[r²SCAN] orthorhombic YAuZn2Al in Imm2: yttrium 4d density of states at the Fermi energy per eV per yttrium atom = 0.92, gold 5d density of states at the Fermi energy per eV per gold atom = 0.085, zinc 3d density of states at the Fermi energy per eV per zinc atom = 0.012, aluminum 3p density of states at the Fermi energy per eV per aluminum atom = 0.51
[r²SCAN] tetragonal Co4Pt3 in I4/mmm: cobalt 3d density of states at the Fermi energy per eV per cobalt atom = 0.84, platinum 5d density of states at the Fermi energy per eV per platinum atom = 0.46